Simulation summary

orthorhombic BaLaMg₅Si₃ in Imm2, orthorhombic / r2SCAN / mean Ba–neighbor distance (12 nearest neighbors): 3.493 Å
trigonal Ag₃In₆Ni in P3m1, trigonal, Va_Ag× (site 3 of 3), 30 atoms per supercell, pure elements as reference / r2SCAN (remark: doubtful) / energy of formation: -0.2 eV